DFT results

- ordered Ba0.2Ca0.8Se in C2/m: r²SCAN+rVV10 and r²SCAN hole polaron mass 1.1 m_e
- Ag1 Au1 Cl6 Cs2 in I4/mmm: r²SCAN+rVV10 and r²SCAN hole polaron mass 0.48 m_e
- 6H-ZnS in P63mc: r2SCAN hole polaron mass 1.4 m_e
- Al1 As1 in P42/mnm: r2SCAN hole polaron mass 0.53 m_e
- Co1 S1 Sb1 in Pbca: r2SCAN hole polaron mass 0.55 m_e
- Al1 Sb3 Sr3 in Cmce: r²SCAN+rVV10 and r²SCAN hole polaron mass 0.67 m_e
- Ba2 Sb2 Zn1 in Ibam: r²SCAN+rVV10 and r²SCAN hole polaron mass 0.61 m_e
- Sr3MgGeN4 in Pnna: r2SCAN hole polaron mass 2.8 m_e
- Al1 Ga1 Se2 Te2 Zn1 in P1: r²SCAN+rVV10 and r²SCAN hole polaron mass 0.54 m_e
- O3 Ta1 Zn1 in P-1: r2SCAN hole polaron mass 2.5 m_e
- ordered Sr0.2Ca0.8Te in I4/mmm: r²SCAN+rVV10 and r²SCAN hole polaron mass 0.75 m_e
- Ag1 Cu2 P1 Se4 in I-42m: r2SCAN hole polaron mass 0.34 m_e